Cu2GeSe2S(001) surface (space group Cmc21) | r²SCAN+rVV10 (remark: may be polar) | specific surface energy: 0.49 J m⁻²
SrAl2Ge2(10-12) surface (space group P-3m1) | r2SCAN | specific surface energy: 0.80 J m⁻²